DFT results

Crystal; Case; Functional; Remark; Result
interstitial C atom in the vicinity of the a-Al2O3/a-InGaZn4O7 interface; 5.7 Å into the amorphous InGaZn4O7 from interface 2, bonded to 3 O at charge +4, bonded to 1 In + 2 O at charge +2; DFT-r2SCAN; "one site in one model; one charge is only metastable; includes a wider rearrangement of the stack; not converged with the cell's size; an unsure charge correction; its depth differs with its charge; the same calculation in HSE06 missed its lab check"; E(+4/+3) − E_V, with E_V of amorphous InGaZn4O7 3.32 eV
substitutional N on an O site near the amorphous HfO2/amorphous InGaZn4O7 interface; 0.5 Å from interface 1 on the amorphous InGaZn4O7 side; HISS; "one site in one model; a metastable level in HSE06; the defect moves or rebonds away from this site; its depth differs with its charge; the same calculation in HSE06 missed its lab check"; E(+5/+4) − E_V, with E_V of amorphous InGaZn4O7 2.26 eV